First-principles data

r2SCAN meta-GGA run on magnesium orthovanadate (C2/m, monoclinic) finished: shear modulus = 72 GPa, Young's modulus = 182 GPa
r2SCAN meta-GGA run on YTa3N6 (Pmc21) finished: shear modulus = 137 GPa, Young's modulus = 352 GPa
r²SCAN+U run on GeVO2 (C2/m) finished: shear modulus = 63 GPa, Young's modulus = 162 GPa
r2SCAN meta-GGA run on Pd12Au3Sb (Im-3m, cubic) finished: shear modulus = 37 GPa, Young's modulus = 103 GPa
r2SCAN meta-GGA run on ZrNb2C3 (Immm, orthorhombic) finished: shear modulus = 202 GPa, Young's modulus = 489 GPa
r2SCAN meta-GGA run on BaLaN4 (C2, monoclinic) finished: shear modulus = 36 GPa, Young's modulus = 93 GPa
DFT (PBEsol) run on URu2Zn (P4/mmm) finished: shear modulus = 70 GPa, Young's modulus = 191 GPa
r2SCAN meta-GGA run on Sr24CoIr7O48 (P-1, triclinic) finished: shear modulus = 47 GPa, Young's modulus = 123 GPa
r²SCAN+rVV10 run on ZnInGeAs3 (I-42d, tetragonal) finished: shear modulus = 37 GPa, Young's modulus = 93 GPa
r2SCAN meta-GGA run on Y7RhZr8N16 (P-1) finished: shear modulus = 142 GPa, Young's modulus = 348 GPa
r²SCAN+rVV10 run on ordered Hg0.25Cd0.75Se (P-43m, cubic) finished: shear modulus = 14 GPa, Young's modulus = 38 GPa
r2SCAN meta-GGA run on Pd2Ge (I4/mmm, tetragonal) finished: shear modulus = 40 GPa, Young's modulus = 109 GPa
r2SCAN meta-GGA run on Bi8PdSi7O28 (P1, triclinic) finished: shear modulus = 38 GPa, Young's modulus = 92 GPa
r2SCAN meta-GGA run on arsenopyrite-type RuSbS finished: shear modulus = 97 GPa, Young's modulus = 237 GPa
r²SCAN+rVV10 run on BaLaCuS3 (Pnma) finished: shear modulus = 37 GPa, Young's modulus = 94 GPa
r²SCAN+D4 run on Lu2Te5O13 (P-1, triclinic) finished: shear modulus = 33 GPa, Young's modulus = 80 GPa
r²SCAN+U run on Fe2O2(TeO3) (P21/c, monoclinic) finished: shear modulus = 58 GPa, Young's modulus = 146 GPa
r2SCAN meta-GGA run on hexagonal Mn5Si3 (P63/mcm) finished: shear modulus = 89 GPa, Young's modulus = 222 GPa
r2SCAN meta-GGA run on ZrCd (P4/mmm, tetragonal) finished: shear modulus = 46 GPa, Young's modulus = 119 GPa
r2SCAN meta-GGA run on CaBi2Te4 (R-3m) finished: shear modulus = 14 GPa, Young's modulus = 34 GPa
r²SCAN+rVV10 run on ordered CdSe0.75S0.25 (P-43m, cubic) finished: shear modulus = 15 GPa, Young's modulus = 41 GPa
r²SCAN+rVV10 run on In4Se3S2 (C2/m, monoclinic) finished: shear modulus = 27 GPa, Young's modulus = 69 GPa
r2SCAN meta-GGA run on Be35WSe36 (P3m1, trigonal) finished: shear modulus = 53 GPa, Young's modulus = 131 GPa
r2SCAN meta-GGA run on TiZn2Ge (P4/mmm, tetragonal) finished: shear modulus = 70 GPa, Young's modulus = 176 GPa
r2SCAN meta-GGA run on lutetium hafnate (C2/m, monoclinic) finished: shear modulus = 29 GPa, Young's modulus = 82 GPa
r²SCAN+rVV10 run on Lu3Ir (Pnma, orthorhombic) finished: shear modulus = 31 GPa, Young's modulus = 83 GPa
r2SCAN meta-GGA run on Na2Al2Si3O10·3H2O (Cc) finished: shear modulus = 28 GPa, Young's modulus = 71 GPa
r²SCAN+D4 run on SiTeS (P21/c, monoclinic) finished: shear modulus = 6 GPa, Young's modulus = 16 GPa
r2SCAN meta-GGA run on B6C (R-3m, rhombohedral) finished: shear modulus = 170 GPa, Young's modulus = 406 GPa
r²SCAN+rVV10 run on Co3Pt7 (C2/m, monoclinic) finished: shear modulus = 102 GPa, Young's modulus = 271 GPa
r2SCAN meta-GGA run on Th8MgC5 (C2/m, monoclinic) finished: shear modulus = 43 GPa, Young's modulus = 107 GPa
r²SCAN+rVV10 run on Y5Se2S5 (C2/m, monoclinic) finished: shear modulus = 38 GPa, Young's modulus = 99 GPa